## BaLuO$_6$I (space group P312)
BLYP results
B$_0$: 69 GPa

## Li$_2$MgZnBi$_2$ (space group P$\bar{4}$m2), at the lattice parameters of Li$_2$MgZnSb$_2$
r2SCAN results
remark: without LO-TO splitting
maximum zone-center phonon frequency (no LO-TO splitting): 359 cm^-1

## BaCaCuGa (space group R3m)
r2SCAN results
ΔH$_f$: -0.26 eV atom⁻¹

## Pb3W2N6 (space group I4/mmm)
PBEsol results
lowest zone-center optical phonon frequency (negative if imaginary): 37.34 cm^-1